When the scandium zirconium nitride Sc2ZrN2 (#71) is calculated with DFT (r2SCAN), the position of the reflectivity dip is 410 nm and the dip reflectance is 25 %.